At the r²SCAN+rVV10 level, Al0.78Si0.17Sr0.05O1.56 glass (remark: a learned potential made the glass; this method failed its lab check; its conductivities tend to be low) shows an Allen–Feldman thermal conductivity κAF at T = 100 K of 0.497 W/(m K), an Allen–Feldman thermal conductivity κAF at T = 150 K of 0.769 W/(m K), an Allen–Feldman thermal conductivity κAF at T = 200 K of 0.976 W/(m K), an Allen–Feldman thermal conductivity κAF at T = 250 K of 1.13 W/(m K), an Allen–Feldman thermal conductivity κAF at T = 400 K of 1.38 W/(m K) and an Allen–Feldman thermal conductivity κAF at T = 500 K of 1.47 W/(m K). According to r²SCAN+rVV10, Hf0.67Al0.22Ti0.11O1.89 glass (remark: a learned potential made the glass; this method failed its lab check; its conductivities tend to be low) has an Allen–Feldman thermal conductivity κAF at T = 100 K of 0.384 W/(m K), an Allen–Feldman thermal conductivity κAF at T = 150 K of 0.554 W/(m K), an Allen–Feldman thermal conductivity κAF at T = 200 K of 0.690 W/(m K), an Allen–Feldman thermal conductivity κAF at T = 250 K of 0.793 W/(m K), an Allen–Feldman thermal conductivity κAF at T = 400 K of 0.965 W/(m K) and an Allen–Feldman thermal conductivity κAF at T = 500 K of 1.02 W/(m K). At the r²SCAN+rVV10 level, amorphous Si79P15Al6 oxide (remark: a learned potential made the glass; the cells have voids; this method failed its lab check; its conductivities tend to be low) shows an Allen–Feldman thermal conductivity κAF at T = 600 K of 1.09 W/(m K). According to r²SCAN+rVV10, amorphous Nb53La47 oxide (remark: a learned potential made the glass; this method failed its lab check; its conductivities tend to be low) has an Allen–Feldman thermal conductivity κAF at T = 100 K of 0.375 W/(m K), an Allen–Feldman thermal conductivity κAF at T = 150 K of 0.497 W/(m K), an Allen–Feldman thermal conductivity κAF at T = 200 K of 0.584 W/(m K), an Allen–Feldman thermal conductivity κAF at T = 250 K of 0.646 W/(m K), an Allen–Feldman thermal conductivity κAF at T = 400 K of 0.747 W/(m K) and an Allen–Feldman thermal conductivity κAF at T = 500 K of 0.778 W/(m K). According to r²SCAN+rVV10, Se0.72Sn0.14Te0.09As0.05 glass (remark: a learned potential made the glass; this method failed its lab check; its conductivities tend to be low) has an Allen–Feldman thermal conductivity κAF at T = 100 K of 0.124 W/(m K), an Allen–Feldman thermal conductivity κAF at T = 150 K of 0.130 W/(m K), an Allen–Feldman thermal conductivity κAF at T = 200 K of 0.132 W/(m K), an Allen–Feldman thermal conductivity κAF at T = 250 K of 0.133 W/(m K), an Allen–Feldman thermal conductivity κAF at T = 400 K of 0.135 W/(m K) and an Allen–Feldman thermal conductivity κAF at T = 500 K of 0.135 W/(m K). According to r²SCAN+rVV10, In0.42Si0.3Mg0.14Zn0.14O1.51 glass (remark: a learned potential made the glass; this method failed its lab check; its conductivities tend to be low) has an Allen–Feldman thermal conductivity κAF at T = 100 K of 0.384 W/(m K), an Allen–Feldman thermal conductivity κAF at T = 150 K of 0.504 W/(m K), an Allen–Feldman thermal conductivity κAF at T = 200 K of 0.584 W/(m K), an Allen–Feldman thermal conductivity κAF at T = 250 K of 0.640 W/(m K), an Allen–Feldman thermal conductivity κAF at T = 400 K of 0.730 W/(m K) and an Allen–Feldman thermal conductivity κAF at T = 500 K of 0.759 W/(m K). According to r²SCAN+rVV10, amorphous Zr50Ti33Bi17 oxide (remark: a learned potential made the glass; this method failed its lab check; its conductivities tend to be low) has an Allen–Feldman thermal conductivity κAF at T = 600 K of 1.09 W/(m K). At the r²SCAN+rVV10 level, amorphous Ti-Hf-Ta-O (cation ratio Ti:Hf:Ta = 57:26:17) (remark: a learned potential made the glass; this method failed its lab check; its conductivities tend to be low) shows an Allen–Feldman thermal conductivity κAF at T = 100 K of 0.405 W/(m K), an Allen–Feldman thermal conductivity κAF at T = 150 K of 0.592 W/(m K), an Allen–Feldman thermal conductivity κAF at T = 200 K of 0.735 W/(m K), an Allen–Feldman thermal conductivity κAF at T = 250 K of 0.841 W/(m K), an Allen–Feldman thermal conductivity κAF at T = 400 K of 1.02 W/(m K) and an Allen–Feldman thermal conductivity κAF at T = 500 K of 1.08 W/(m K). According to r²SCAN+rVV10, SiO2-Na2O glass (molar ratio 64.5:35.5) (remark: a learned potential made the glass; the cells have voids; this method failed its lab check; its conductivities tend to be low) has an Allen–Feldman thermal conductivity κAF at T = 100 K of 0.412 W/(m K), an Allen–Feldman thermal conductivity κAF at T = 150 K of 0.530 W/(m K), an Allen–Feldman thermal conductivity κAF at T = 200 K of 0.604 W/(m K), an Allen–Feldman thermal conductivity κAF at T = 250 K of 0.653 W/(m K), an Allen–Feldman thermal conductivity κAF at T = 400 K of 0.739 W/(m K) and an Allen–Feldman thermal conductivity κAF at T = 500 K of 0.769 W/(m K). At the r²SCAN+rVV10 level, amorphous Si36Al35Hf29 oxynitride with 20% N (remark: a learned potential made the glass; this method failed its lab check; its conductivities tend to be low) shows an Allen–Feldman thermal conductivity κAF at T = 600 K of 0.998 W/(m K). According to r²SCAN+rVV10, amorphous In84Sn16 oxide (remark: a learned potential made the glass; this method failed its lab check; its conductivities tend to be low) has an Allen–Feldman thermal conductivity κAF at T = 100 K of 0.450 W/(m K), an Allen–Feldman thermal conductivity κAF at T = 150 K of 0.594 W/(m K), an Allen–Feldman thermal conductivity κAF at T = 200 K of 0.694 W/(m K), an Allen–Feldman thermal conductivity κAF at T = 250 K of 0.762 W/(m K), an Allen–Feldman thermal conductivity κAF at T = 400 K of 0.864 W/(m K) and an Allen–Feldman thermal conductivity κAF at T = 500 K of 0.894 W/(m K). According to r²SCAN+rVV10, amorphous Si92Zr8 oxynitride with 17% N (remark: a learned potential made the glass; this method failed its lab check; its conductivities tend to be low) has an Allen–Feldman thermal conductivity κAF at T = 100 K of 0.429 W/(m K), an Allen–Feldman thermal conductivity κAF at T = 150 K of 0.619 W/(m K), an Allen–Feldman thermal conductivity κAF at T = 200 K of 0.755 W/(m K), an Allen–Feldman thermal conductivity κAF at T = 250 K of 0.856 W/(m K), an Allen–Feldman thermal conductivity κAF at T = 400 K of 1.04 W/(m K) and an Allen–Feldman thermal conductivity κAF at T = 500 K of 1.11 W/(m K).